Si-O bond-breaking step for hydrogen silsesquioxane (cluster model SiH₂(OSiH₃)-OSiH₃) reacting with H₃PO₄ in water, 1 M etchant, 3 more waters treated explicitly, associative channel / ωB97M-V/SMD//B3LYP-D4 (remark: this method missed its lab check) / electronic energy of the product complex relative to the separated reactants -29.3 kJ/mol
the aqueous cleavage of the Si-Si bond of Si(OH)2F-SiH3 (a cluster model of silicon) by OH⁻, 3 further explicit waters, etchant at 1 mol/L, associative path / ωB97M-V/SMD//B3LYP-D4 (remark: this method missed its lab check) / electronic energy of the product complex relative to the separated reactants -198.1 kJ/mol
Si(OSiH₃)(OH)₂-OSiH₃ + HF₂⁻ + NH₄⁺ reaction (aqueous, Si-O cleavage, SiO₂ cluster model), associative route in 1 M pre-associated etchant with 3 extra explicit solvent waters / ωB97M-V/SMD//B3LYP-D4 (remark: this method missed its lab check) / electronic energy of the product complex relative to the separated reactants -56.2 kJ/mol
Si-O bond breaking (Ti silicate cluster: Si(OH)₃-OTi(OH)₃, attacking species: H2O, assisting species: H₃PO₄, solvent: water), 1 M etchant, 3 more waters treated explicitly, associative channel / ωB97M-V/SMD//B3LYP-D4 (remark: this method missed its lab check; includes the metal's uptake of water; the metal may hold too few waters; forms with a further bridge, which can be much lower, were left out) / electronic energy of the product complex relative to the separated reactants -41.0 kJ/mol
aqueous cleavage of the Si-O bond of SiF2-O in the ring SiF2O(SiH2O)2 (a cluster model of strained SiO2) by HF with H3O⁺, associative route in 1 M pre-associated etchant with 3 extra explicit solvent waters / ωB97M-V/SMD//B3LYP-D4 (remark: this method missed its lab check) / electronic energy of the product complex relative to the separated reactants -48.8 kJ/mol
aqueous reaction of H₃PO₄ with SiF₃–N(SiH₃)₂ (a molecular model of silicon nitride) to cleave the Si–N linkage, 1 M etchant, 3 more waters treated explicitly, associative channel / ωB97M-V/SMD//B3LYP-D4 (remark: this method missed its lab check) / electronic energy of the product complex relative to the separated reactants -83.5 kJ/mol
acetic acid attack in water that cleaves the Si–O bond of a Si(OSiH₃)(OH)₂-OSiH₃ cluster used to model SiO₂, 1 M etchant, 3 more waters treated explicitly, associative channel / ωB97M-V/SMD//B3LYP-D4 (remark: this method missed its lab check) / electronic energy of the product complex relative to the separated reactants -15.8 kJ/mol
breaking of the Si-O bond in a cluster model of SiO₂, SiF₃-OSi(OH)F₂, on reaction with HF₂⁻ in the aqueous phase, 1 M etchant, 3 more waters treated explicitly, associative channel / ωB97M-V/SMD//B3LYP-D4 (remark: this method missed its lab check) / electronic energy of the product complex relative to the separated reactants -148.1 kJ/mol
breaking of the In-O bond in a cluster model of In₂O₃, InF₂(H₂O)-OIn(OH)₂(H₂O), on reaction with HF₂⁻ in the aqueous phase, 3 additional explicit waters, etchant concentration 1 mol/L, via initial coordination of the entering group to the metal / ωB97M-V/SMD//B3LYP-D4 (remark: this method missed its lab check; includes the metal's uptake of water; the metal may hold too few waters; forms with a further bridge, which can be much lower, were left out) / electronic energy of the product complex relative to the separated reactants -150.8 kJ/mol
joint attack of HF and H₃O⁺ in water that cleaves the Ge–O bond of GeF₃-OSiH₃ (a molecular model of SiGe oxide), associative route in 1 M pre-associated etchant with 3 extra explicit solvent waters / ωB97M-V/SMD//B3LYP-D4 (remark: this method missed its lab check) / electronic energy of the product complex relative to the separated reactants -104.9 kJ/mol
scission by aqueous HF₂⁻ of the Ge–N bond in a Ge(OH)₃-NH₂ cluster modeling the oxidized surface of germanium nitride, 1 M etchant, 3 more waters treated explicitly, associative channel / ωB97M-V/SMD//B3LYP-D4 (remark: this method missed its lab check) / electronic energy of the product complex relative to the separated reactants -102.8 kJ/mol
aqueous cleavage of the Hf-O bond of Hf(OH)3-OZr(OH)3 (a cluster model of doped or mixed HfO2) by HF with H3O⁺, extra explicit H2O: 3, etchant: 1 mol/L, preassociated, pathway: metal binds incoming ligand first / ωB97M-V/SMD//B3LYP-D4 (remark: this method missed its lab check; includes the metal's uptake of water; the metal may hold too few waters; forms with a further bridge, which can be much lower, were left out) / electronic energy of the product complex relative to the separated reactants -247.4 kJ/mol
the aqueous cleavage of the Si-N bond of Si(NH2)2(OH)-NHSiH3 (a cluster model of silicon nitride) by F⁻, 3 further explicit waters, etchant at 1 mol/L, associative path / ωB97M-V/SMD//B3LYP-D4 (remark: this method missed its lab check) / electronic energy of the product complex relative to the separated reactants -57.7 kJ/mol
Si-Si bond cleavage in Si(SiH₃)(OH)F-SiH₃ (a cluster model of silicon) by HF₂⁻ in aqueous solution, 1 M etchant, 3 more waters treated explicitly, associative channel / ωB97M-V/SMD//B3LYP-D4 (remark: this method missed its lab check) / electronic energy of the product complex relative to the separated reactants -193.9 kJ/mol
H₂SO₄-assisted Si-O hydrolysis step in aqueous etching of SiO₂ (modeled by the Si(OH)F₂-OSiH₃ cluster), associative route in 1 M pre-associated etchant with 3 extra explicit solvent waters / ωB97M-V/SMD//B3LYP-D4 (remark: this method missed its lab check) / electronic energy of the product complex relative to the separated reactants -21.9 kJ/mol
Si-Si bond cleavage in SiH₂(OH)-SiH₃ (a cluster model of silicon) by OH⁻ in aqueous solution, 1 M etchant, 3 more waters treated explicitly, associative channel / ωB97M-V/SMD//B3LYP-D4 (remark: this method missed its lab check) / electronic energy of the product complex relative to the separated reactants -170.1 kJ/mol
aqueous Si(OH)F₂-OSi(OH)₃ + HF + H₃O⁺ reaction (Si–O cleavage, SiO₂ cluster model), associative route in 1 M pre-associated etchant with 3 extra explicit solvent waters / ωB97M-V/SMD//B3LYP-D4 (remark: this method missed its lab check) / electronic energy of the product complex relative to the separated reactants -58.5 kJ/mol
the aqueous cleavage of the Si-Si bond of Si(OH)3-SiH3 (a cluster model of silicon) by OH⁻, 2 further explicit waters, etchant at 1 mol/L, associative path / ωB97M-V/SMD//B3LYP-D4 (remark: this method missed its lab check) / electronic energy of the product complex relative to the separated reactants -183.7 kJ/mol
Si-Si scission by F⁻(aq) (Si model cluster: Si(OH)₃-SiH₃), no further explicit waters, etchant at 1 mol/L, associative path / ωB97M-V/SMD//B3LYP-D4 (remark: this method missed its lab check; with so few waters the separated reactants lie too high, so the etchant seems too reactive) / electronic energy of the product complex relative to the separated reactants -161.6 kJ/mol
F⁻-mediated Si–Si scission of SiH₂(OH)-Si(SiH₃)(GeH₃)₂ (a cluster representing SiGe) in aqueous medium, 1 M etchant, 3 more waters treated explicitly, associative channel / ωB97M-V/SMD//B3LYP-D4 (remark: this method missed its lab check) / electronic energy of the product complex relative to the separated reactants -121.6 kJ/mol
aqueous oxidation of the Si-Sb bond of SiH2(OH)-SbH2 (a cluster model of antimony-doped silicon) by peracetic acid, extra explicit H2O: 3, etchant: 1 mol/L, reaction type: multistep oxidation / ωB97M-V/SMD//B3LYP-D4 (remark: this method missed its lab check) / electronic energy of the product complex relative to the separated reactants -470.9 kJ/mol
the aqueous cleavage of the Si-Si bond of Si(OH)3-SiH2OH (a cluster model of silicon) by OH⁻, 3 further explicit waters, etchant at 1 mol/L, associative path / ωB97M-V/SMD//B3LYP-D4 (remark: this method missed its lab check) / electronic energy of the product complex relative to the separated reactants -233.6 kJ/mol
aqueous cleavage of the Si-O bond of Si(OH)3-OH by two HF, associative route in 1 M pre-associated etchant with 3 extra explicit solvent waters / ωB97M-V/SMD//B3LYP-D4 (remark: this method missed its lab check) / electronic energy of the product complex relative to the separated reactants -65.8 kJ/mol
the aqueous cleavage of the Si-N bond of Si(NH2)3-NHSiF3 (a cluster model of silicon nitride) by HF with H3O⁺, 3 further explicit waters, etchant at 1 mol/L, its parts already together, associative path / ωB97M-V/SMD//B3LYP-D4 (remark: this method missed its lab check) / electronic energy of the product complex relative to the separated reactants -280.4 kJ/mol
the aqueous cleavage of the Si-O bond of Si(OH)3-OGe(OH)3 (a cluster model of SiGe's oxide) by HF with H3O⁺, 3 further explicit waters, etchant at 1 mol/L, its parts already together, associative path / ωB97M-V/SMD//B3LYP-D4 (remark: this method missed its lab check) / electronic energy of the product complex relative to the separated reactants -77.4 kJ/mol
Si–O bond cleavage in Si(OH)₃-OZr(OH)₃ (zirconium silicate cluster model) by HF with H₃O⁺ in aqueous solution, associative route in 1 M pre-associated etchant with 3 extra explicit solvent waters / ωB97M-V/SMD//B3LYP-D4 (remark: this method missed its lab check; includes the metal's uptake of water; the metal may hold too few waters; forms with a further bridge, which can be much lower, were left out) / electronic energy of the product complex relative to the separated reactants -159.8 kJ/mol
F⁻-induced Ge–Si bond scission in the SiGe model cluster Ge(OH)₃-SiH₃ in water, 1 M etchant, 3 more waters treated explicitly, associative channel / ωB97M-V/SMD//B3LYP-D4 (remark: this method missed its lab check) / electronic energy of the product complex relative to the separated reactants -76.0 kJ/mol
breaking of the Si-N bond by F⁻(aq) in silicon nitride modeled as the cluster SiH(OH)₂-NHSiH₃, 1 M etchant, 3 more waters treated explicitly, associative channel / ωB97M-V/SMD//B3LYP-D4 (remark: this method missed its lab check) / electronic energy of the product complex relative to the separated reactants -69.8 kJ/mol
aqueous cleavage of the Si-N bond of Si(OH)3-NHSiH3 (a cluster model of silicon nitride) by H2O2 (keeping its O-O bond), 1 M etchant, 3 more waters treated explicitly, associative channel / ωB97M-V/SMD//B3LYP-D4 (remark: this method missed its lab check) / electronic energy of the product complex relative to the separated reactants -53.2 kJ/mol
the aqueous cleavage of the B-N bond of B(OH)2-NHSiH3 (a cluster model of SiBN) by OH⁻, 3 further explicit waters, etchant at 1 mol/L, associative path / ωB97M-V/SMD//B3LYP-D4 (remark: this method missed its lab check) / electronic energy of the product complex relative to the separated reactants -76.2 kJ/mol
splitting of the B–O bond of B(OH)₂-OSi(OH)₃ (a molecular model of borosilicate glass) on reaction with HF in water, 1 M etchant, 3 more waters treated explicitly, associative channel / ωB97M-V/SMD//B3LYP-D4 (remark: this method missed its lab check) / electronic energy of the product complex relative to the separated reactants -47.1 kJ/mol
aqueous wet-etch step in which two HF together break the Si-O bond of the SiO₂ model Si(OH)₃-OSiH₃, associative route in 1 M pre-associated etchant with 3 extra explicit solvent waters / ωB97M-V/SMD//B3LYP-D4 (remark: this method missed its lab check) / electronic energy of the product complex relative to the separated reactants -48.4 kJ/mol